First-principles data

## NbRuO4 in Cmmm, 1 + 1 superlattice
PBEsol+DMFT results
largest lasting moment of a d shell in the paramagnet: 0.862 μB
largest instantaneous moment of a d shell: 1.392 μB

## cubic PbTiS3 in Pm-3m
PBEsol+DMFT results
largest lasting moment of a d shell in the paramagnet: 0.032 μB
largest instantaneous moment of a d shell: 1.463 μB
mass enhancement of the quasiparticles: 1.050

## orthorhombic ZrTiTaVN2 in Pmm2, (1,1) superlattice
PBEsol+DMFT results
largest lasting moment of a d shell in the paramagnet: 0.211 μB
largest instantaneous moment of a d shell: 1.830 μB
mass enhancement of the quasiparticles: 1.188

## ZrNi2Si2 in I4/mmm
PBEsol+DMFT results
largest lasting moment of a d shell in the paramagnet: 0.061 μB
largest instantaneous moment of a d shell: 0.966 μB
mass enhancement of the quasiparticles: 1.144

## monoclinic Sc2Fe2CoAl in C2/m
PBEsol+DMFT results
largest lasting moment of a d shell in the paramagnet: 1.150 μB
largest instantaneous moment of a d shell: 2.037 μB
mass enhancement of the quasiparticles: 2.401

## tetragonal CuAl2Ru2 in P4/m, (1,1) superlattice
PBEsol+DMFT results
largest lasting moment of a d shell in the paramagnet: 0.118 μB
largest instantaneous moment of a d shell: 1.401 μB
mass enhancement of the quasiparticles: 1.195

## tetragonal LaCoBi2 in P4/nmm
PBEsol+DMFT results
largest lasting moment of a d shell in the paramagnet: 0.816 μB
largest instantaneous moment of a d shell: 1.556 μB
mass enhancement of the quasiparticles: 2.558

## orthorhombic VAu2 in Immm
PBEsol+DMFT results
largest lasting moment of a d shell in the paramagnet: 2.238 μB
largest instantaneous moment of a d shell: 2.747 μB

## trigonal ZrVTe4 in P-3m1, (1,1) superlattice
PBEsol+DMFT results
largest lasting moment of a d shell in the paramagnet: 1.600 μB
largest instantaneous moment of a d shell: 2.345 μB
mass enhancement of the quasiparticles: 2.561